{"compound": "rhombohedral C₃NS₄Y₈", "space_group": "R3̄m", "system": "neutral S vacancy (V_S) (site 2 of 2), 32-atom supercell, referenced to the pure elements", "method": "hybrid DFT (HSE06)", "remark": "doubtful: it includes the strain energy of another functional's geometry", "E_form [eV]": 4.82}